Simulation summary

Calculations on MgK2Te2 (space group #72) with r2SCAN+rVV10 with independent particles and HSE06's gap yield an Abbe number Vd of 12.2, a polarization anisotropy of the absorption onset of 0.05 eV, an ion-clamped dielectric constant within the independent-particle approximation (IPA) of 4.32, a maximum theoretical power conversion efficiency (PCE) of a solar absorber layer 500 nm thick of 1.4 % and an optical absorption coefficient α at 589 nm of 0.00 per μm.
Calculations on Mg3N2 (space group Ia-3) with r2SCAN with independent particles and G0W0's gap yield an Abbe number Vd of 17.3, a polarization anisotropy of the absorption onset of 0.00 eV, an ion-clamped dielectric constant within the independent-particle approximation (IPA) of 4.29, a maximum theoretical power conversion efficiency (PCE) of a solar absorber layer 500 nm thick of 2.1 % and an optical absorption coefficient α at 589 nm of 0.00 per μm.
With r2SCAN with independent particles and G0W0's gap, we obtain for K6(XeO6)(O2) (space group P-1) an Abbe number Vd of 49.3, an ion-clamped dielectric constant within the independent-particle approximation (IPA) of 2.50, a maximum theoretical power conversion efficiency (PCE) of a solar absorber layer 500 nm thick of 0.0 % and an optical absorption coefficient α at 589 nm of 0.00 per μm.
With r2SCAN with independent particles and HSE06's gap, we obtain for Sn2TiHfO6 (space group #146) an Abbe number Vd of 15.0, a polarization anisotropy of the absorption onset of 0.25 eV, an ion-clamped dielectric constant within the independent-particle approximation (IPA) of 4.14, a maximum theoretical power conversion efficiency (PCE) of a solar absorber layer 500 nm thick of 1.8 % and an optical absorption coefficient α at 589 nm of 0.00 per μm.
With r2SCAN with independent particles and HSE06's gap, we obtain for La2Pb4O7 (space group #2) an Abbe number Vd of 14.9, a polarization anisotropy of the absorption onset of 0.16 eV, an ion-clamped dielectric constant within the independent-particle approximation (IPA) of 4.58, a maximum theoretical power conversion efficiency (PCE) of a solar absorber layer 500 nm thick of 1.2 % and an optical absorption coefficient α at 589 nm of 0.00 per μm.
Calculations on Be2Si6H11 (space group #2) with r2SCAN with independent particles and HSE06's gap yield an Abbe number Vd of 10.5, a polarization anisotropy of the absorption onset of 1.51 eV, an ion-clamped dielectric constant within the independent-particle approximation (IPA) of 3.96, a maximum theoretical power conversion efficiency (PCE) of a solar absorber layer 500 nm thick of 1.5 % and an optical absorption coefficient α at 589 nm of 0.00 per μm.
With r2SCAN with independent particles and HSE06's gap, we obtain for NbMg2LaN4 (space group #121) an Abbe number Vd of 17.2, a polarization anisotropy of the absorption onset of 0.28 eV, an ion-clamped dielectric constant within the independent-particle approximation (IPA) of 6.20, a maximum theoretical power conversion efficiency (PCE) of a solar absorber layer 500 nm thick of 0.1 % and an optical absorption coefficient α at 589 nm of 0.00 per μm.
Calculations on YSiHBrF3 (space group #63) with r2SCAN with independent particles and HSE06's gap yield an Abbe number Vd of 16.3, a polarization anisotropy of the absorption onset of 2.78 eV, an ion-clamped dielectric constant within the independent-particle approximation (IPA) of 2.75, a maximum theoretical power conversion efficiency (PCE) of a solar absorber layer 500 nm thick of 1.2 % and an optical absorption coefficient α at 589 nm of 0.00 per μm.
Calculations on Pb6Lu2O9 (space group Cccm) with r2SCAN with independent particles and HSE06's gap yield an Abbe number Vd of 11.9, a polarization anisotropy of the absorption onset of 0.58 eV, an ion-clamped dielectric constant within the independent-particle approximation (IPA) of 5.29, a maximum theoretical power conversion efficiency (PCE) of a solar absorber layer 500 nm thick of 5.2 % and an optical absorption coefficient α at 589 nm of 0.00 per μm.
With r2SCAN with independent particles and HSE06's gap, we obtain for Cd2TaNbO6 (space group P3) an Abbe number Vd of 9.8, a polarization anisotropy of the absorption onset of 0.00 eV, an ion-clamped dielectric constant within the independent-particle approximation (IPA) of 4.36, a maximum theoretical power conversion efficiency (PCE) of a solar absorber layer 500 nm thick of 2.5 % and an optical absorption coefficient α at 589 nm of 0.00 per μm.
Calculations on Ga3B17N18 (space group #38) with r2SCAN with independent particles and HSE06's gap yield an Abbe number Vd of 18.2, a polarization anisotropy of the absorption onset of 0.15 eV, an ion-clamped dielectric constant within the independent-particle approximation (IPA) of 2.79, a maximum theoretical power conversion efficiency (PCE) of a solar absorber layer 500 nm thick of 1.3 % and an optical absorption coefficient α at 589 nm of 0.00 per μm.
With r2SCAN with independent particles and G0W0's gap, we obtain for LiCa3Mg5P5S (space group P3m1) an Abbe number Vd of 13.4, a polarization anisotropy of the absorption onset of 0.10 eV, an ion-clamped dielectric constant within the independent-particle approximation (IPA) of 5.93 and a maximum theoretical power conversion efficiency (PCE) of a solar absorber layer 500 nm thick of 0.4 %.
With r2SCAN with independent particles and HSE06's gap, we obtain for Ca2Hf5O12 (space group P1) an Abbe number Vd of 48.8, a polarization anisotropy of the absorption onset of 0.06 eV, an ion-clamped dielectric constant within the independent-particle approximation (IPA) of 3.92 and an optical absorption coefficient α at 589 nm of 0.00 per μm.
With r2SCAN with independent particles and HSE06's gap, we obtain for Hg2MoO4 (space group Pc) an Abbe number Vd of 12.1, a polarization anisotropy of the absorption onset of 0.11 eV, an ion-clamped dielectric constant within the independent-particle approximation (IPA) of 5.62, a maximum theoretical power conversion efficiency (PCE) of a solar absorber layer 500 nm thick of 1.2 % and an optical absorption coefficient α at 589 nm of 0.00 per μm.
Calculations on SnZr2Ba4TeO12 (space group #146) with r2SCAN with independent particles and HSE06's gap yield an Abbe number Vd of 16.8, a polarization anisotropy of the absorption onset of 0.00 eV, an ion-clamped dielectric constant within the independent-particle approximation (IPA) of 4.66, a maximum theoretical power conversion efficiency (PCE) of a solar absorber layer 500 nm thick of 1.2 % and an optical absorption coefficient α at 589 nm of 0.00 per μm.
With r2SCAN with independent particles and HSE06's gap, we obtain for Mg2AsI3Br4 (space group P-3) an Abbe number Vd of 11.0, a polarization anisotropy of the absorption onset of 0.04 eV, an ion-clamped dielectric constant within the independent-particle approximation (IPA) of 3.76, a maximum theoretical power conversion efficiency (PCE) of a solar absorber layer 500 nm thick of 1.9 % and an optical absorption coefficient α at 589 nm of 0.00 per μm.